Calculated properties

compound	theory	remark	reaction energy with each species adsorbed separately [eV]
surface step SiH2OC(CH3)(CHC(CH3)(O))* → SiHOC(CH3)(CHC(CH3)(O))* + H* on the Mo(110) surface	RPBE//rev-vdW-DF2	not checked against measurements	-0.21